Computed values

Pd15MnAsS15 [P1, triclinic] by DFT-r2SCAN -> K0 117 GPa
Fe6GeSb3 [R3m, rhombohedral] by DFT-r2SCAN -> K0 106 GPa
Rh2MgGe2 [P-3m1, trigonal] by DFT-r2SCAN -> K0 134 GPa
SnCd3SF6 [P1, triclinic] by DFT-r2SCAN -> K0 35 GPa
ScZr2Al [I4/mmm] by DFT-r2SCAN -> K0 85 GPa
HfCu2AgLiTe2S2 [Cmm2, orthorhombic] by DFT-r2SCAN -> K0 41 GPa
Y3O3(O2)2 [Cm] by r2SCAN+rVV10 -> K0 119 GPa
IrSr2LiO6 [P1, triclinic] by DFT-r2SCAN -> K0 78 GPa
Ir3RuSrCsSi2As2 [Pmm2, orthorhombic] by DFT-r2SCAN -> K0 70 GPa
Sn2Bi2Se5 [P21/m, monoclinic] by r2SCAN+rVV10 -> K0 32 GPa
Sc4YbO6 [Cmcm, orthorhombic] by DFT-PBEsol -> K0 169 GPa
AsPSe3 [Pnn2] by r2SCAN+D4 -> K0 17 GPa
ZnCu22Yb6 [Immm, orthorhombic] by DFT-r2SCAN -> K0 95 GPa
Pd7BaClF15 [R3, rhombohedral] by DFT-r2SCAN -> K0 94 GPa
ScSiS3 [R-3, rhombohedral] by r2SCAN+rVV10 -> K0 36 GPa
Sc2ZrNi2 [C2/m] by DFT-r2SCAN -> K0 90 GPa
Zr2ScC2N [Immm, orthorhombic] by DFT-r2SCAN -> K0 219 GPa
KTa(BO3)2 [Pa-3] by DFT-r2SCAN -> K0 84 GPa
Nd2Si3O9 [P63/mcm, hexagonal] by DFT-r2SCAN -> K0 129 GPa
CdVTa2P2S2 [R-3m, rhombohedral] by DFT-r2SCAN -> K0 80 GPa
Nb7C3N6 [P-31m, trigonal] by DFT-r2SCAN -> K0 240 GPa
Pd7Sc [Cmmm, orthorhombic] by DFT-r2SCAN -> K0 171 GPa
Au2Ti2C [R-3m, rhombohedral] by DFT-r2SCAN -> K0 155 GPa
CsRbHf4Zr4N10 [Pm] by DFT-r2SCAN -> K0 169 GPa
PdK2Cs2Te2Cl2 [Pbam, orthorhombic] by r2SCAN+rVV10 -> K0 24 GPa
Co2Au3Al3 [P4/mmm] by DFT-r2SCAN -> K0 160 GPa
Ti7Sr8SiO24 [Pm-3m, cubic] by DFT-r2SCAN -> K0 193 GPa
HfSm2N3 [Fddd, orthorhombic] by DFT-r2SCAN -> K0 193 GPa
Pt4Rh [I4/m, tetragonal] by DFT-r2SCAN -> K0 260 GPa
Sc3CsTe4 [P-3m1, trigonal] by DFT-PBEsol -> K0 44 GPa
RbKSn2 [I41/acd] by r2SCAN+rVV10 -> K0 15 GPa
Ir11La4 [P-3m1, trigonal] by DFT-r2SCAN -> K0 189 GPa